rs-ZnO with 41.7 cation% Mg, zero stress, one Zn28Mg20O48 special quasirandom structure (SQS)
functional: r²SCAN+rVV10
remark: not checked against measurements
unit-cell parameter a: 4.231 Å